First-principles data

1. hydroxylated α-Al$_{2}$O$_{3}$(0001) (15.3 bridging OH/nm²), band of the O-H stretch of OH bonded to two Al (the higher in wavenumber of 2 such; 2 modes per cell) at the reacting site before the step O-H* + HfCl4 → O-HfCl3* + HCl, lateral cell size 1.4 nm²: GGA-PBEsol (remark: not checked against measurements; rough, from few k-points) IR band intensity per simulation cell (sum over both field directions parallel to the surface) 9.0 km/mol
2. polar Pca2₁ Hf$_{0.5}$Zr$_{0.5}$O$_{2}$ containing Y on 6.25% of cation sites together with compensating O-site vacancies on 1.56% of O sites, (001) film, -3% epitaxial strain, one Hf$_{15}$Zr$_{15}$Y$_{2}$O$_{63}$ SQS supercell: r²SCAN (remark: not checked against measurements) mean strain-clamped static permittivity, electronic plus ionic 21.6, static relative permittivity ε$_{r}$ along the film normal at constant strain 24.7, tr(ε$_{∞}$)/3 4.82, static dielectric constant for E ∥ a (long axis), clamped cell 18.5, strain-clamped static dielectric constant ε$_{bb}$ 21.7, clamped static relative permittivity along the polar axis c 24.7
3. AlSb, $\mathrm{Fe_{i}}$ center: r2SCAN+rVV10 Bader charge on Fe for defect charge state q = +1 0.26 e, Bader charge on Fe for defect charge state q = 0 -0.09 e, Bader charge on Fe for defect charge state q = -1 -0.44 e
4. amorphous SiO2 with 4.1 OH per nm², band of the Si-O stretch of O bonded to Hf and Si (mixed with the symmetric Hf-O stretch of O bonded to Hf and Si; the higher in wavenumber of 2 such; one mode per cell) at the reacting site after the step O-H* + O-HfCl3* → (O)2HfCl2* + HCl (earlier: HfCl4 binds at O-H and loses Cl as HCl), 1.5 nm² cell: GGA-PBEsol (remark: such values missed their lab check in r2SCAN+rVV10; one small patch, and a learned potential made the glass; the product may have lower forms) vibrational frequency in the harmonic approximation 1063 cm⁻¹